DFT results

## aluminum chloride oxide, isolated sheet, constrained to the FeOCl lattice
WC results
ionisation energy: 7.87 eV

## CeLi2P2 (P4/nmm, no. 129)
MACE-MPA-0 (machine-learned potential) results
remark: without LO-TO splitting
highest-frequency Γ mode without LO–TO splitting: 530 1/cm

## TiTaCu2 (Pmmm)
PBEsol results
V/N: 14.1 A^3/atom

## Ti3VS8 (P2/m, no. 10), constrained to the Hf3VS8 lattice
PBE+D3(BJ) results
electronic DOS in a window of about ±0.4 eV centered on the Fermi energy: 0.410 states/eV per atom
spin polarisation in the vicinity of the Fermi level: 55.08 %
highest spin moment of any atom: 1.083 Bohr magnetons